| Formula | Space group | System | Method | Density of states within about 0.2 eV of the Fermi level [states/eV per atom] |
|---|---|---|---|---|
| tetragonal HfNi2Si2 | I4/mmm | lattice parameters set to TiNi2Si2 values | r2SCAN | 0.591 |